DFT results

reaction NFBr2(g) → NFBr(g) + Br(g) by CCSD(T)//ωB97X-D3(BJ) (remark: not checked against measurements) => BDE(0 K) 1.15 eV
gas-phase dissociation SeH(iPr) → Se(iPr) + H by r2SCAN-D4//ωB97X-D3(BJ) (remark: not checked against measurements) => BDE(0 K) 3.17 eV
gas-phase dissociation Rh(EtCp)(C2H4) → Rh(EtCp) + C2H4 by ωB97M-V//ωB97X-D3(BJ) (remark: not checked against measurements) => BDE(0 K) 1.76 eV
reaction HfCl3(OH)(g) → HfCl2(OH)(g) + Cl(g) by B2GP-PLYP-D3(BJ)//ωB97X-D3(BJ) (remark: not checked against measurements) => BDE(0 K) 5.29 eV
the gas-phase dissociation CuCl(SMe2) → Cu(SMe2) + Cl by B2GP-PLYP-D3(BJ)//ωB97X-D3(BJ) (remark: not checked against measurements) => BDE(0 K) 4.99 eV
gas-phase dissociation AsH2(iPr) → AsH(iPr) + H by ωB97M-V//ωB97X-D3(BJ) (remark: not checked against measurements) => BDE(0 K) 3.07 eV
the gas-phase dissociation Hf(NMe2)(OH)3 → Hf(OH)3 + NMe2 by PBE0-D3(BJ)//ωB97X-D3(BJ) (remark: not checked against measurements) => BDE(0 K) 3.81 eV
the gas-phase dissociation InH2(NMe3) → InH(NMe3) + H by r2SCAN-D4//ωB97X-D3(BJ) (remark: not checked against measurements) => BDE(0 K) 1.78 eV
gas-phase dissociation GeMe2I2 → GeMe2I + I by PBE0-D3(BJ)//ωB97X-D3(BJ) (remark: not checked against measurements) => BDE(0 K) 2.92 eV
gas-phase dissociation YCl3(NCMe) → YCl3 + MeCN, NCMe: acetonitrile by r2SCAN-D4//ωB97X-D3(BJ) (remark: not checked against measurements) => BDE(0 K) 1.35 eV
the gas-phase dissociation ZnEt(NMe2) → ZnEt + NMe2 by PBE0-D3(BJ)//ωB97X-D3(BJ) (remark: not checked against measurements) => BDE(0 K) 2.74 eV
the gas-phase dissociation BMe(NH2) → B(NH2) + CH3 by PBE0-D3(BJ)//ωB97X-D3(BJ) (remark: not checked against measurements) => BDE(0 K) 3.19 eV